First-principles data

1. PbGe2SSe2 in Imm2, at 4 GPa: CHGNet 0.3.0 (machine-learned potential) cell volume per atom 22.8 Å³ per atom
2. In<sub>4</sub>NAsSb<sub>2</sub> in P3m1: vdW-DF2 average DOS within approximately ±0.2 eV of the Fermi level 0.223 states/eV per atom
3. MgCdZn4Te6 in P3m1: DFT-LDA computed minimum vertical band gap 0.702 eV
4. Ga<sub>2</sub>Fe<sub>3</sub>Si<sub>4</sub> in Cmcm: DFT (PBEsol) formation energy from the elements -0.44 eV per atom
5. VRb<sub>2</sub>Cl<sub>2</sub>Br<sub>4</sub> in I4/mmm, UUD spin structure: sX-LDA highest spin magnetic moment among all atomic sites 1.291 μB
6. ordered CuI<sub>0.75</sub>Cl<sub>0.25</sub> in P-43m, ε<sub>biax</sub> = -0.5% in the (001) plane: r2SCAN meta-GGA cell volume per atom 25.1 Å³ per atom
7. Ni<sub>2</sub>Ca<sub>3</sub>Sr<sub>2</sub> in C2/m: r2SCAN meta-GGA volumetric mass density 3.090 g/cm³, mean nearest-neighbour distance 2.954 Å, unit-cell parameter a 12.93 Å, lattice constant b 4.061 Å, c-axis length 9.344 Å, β angle of the conventional unit cell 115.2 deg
8. Ga<sub>2</sub>Au<sub>2</sub>Ni<sub>3</sub> in R-3m: r2SCAN meta-GGA cell volume per atom 13.9 Å³ per atom
9. NbV2Ge6 in C222: PBEsol+DMFT largest lasting magnetic moment of any d shell in the paramagnetic regime 0.322 μB, largest unscreened (instantaneous) d-shell local moment 1.919 μB, effective mass enhancement 1.256
10. InMnHf<sub>2</sub> in P4/mmm: DFT (PBEsol) Debye characteristic temperature from elastic data 256.8 K
11. Li2ThN2 in P-3m1: HSE06 hybrid DFT formation energy from the elements -1.11 eV per atom
12. RuAl2 in Cmcm: HSE06 hybrid DFT cell volume per atom 13.7 Å³ per atom
13. Sc<sub>5</sub>P<sub>4</sub>S in I4/mmm: DFT-LDA average DOS within approximately ±0.2 eV of the Fermi level 0.211 states/eV per atom
14. Sn<sub>4</sub>H<sub>8</sub>N<sub>2</sub>S<sub>2</sub> in C2/c: rVV10 computed minimum vertical band gap 1.354 eV
15. Te<sub>3</sub>Se<sub>4</sub> in C2/m, external pressure of 6 GPa: r²SCAN+D3(BJ) cell volume per atom 23.4 Å³ per atom
16. PbMgSSe in P-6m2, ε<sub>biax</sub> = +1.6% in the (0001) plane: GW (G0W0@PBE) computed energy gap 1.16 eV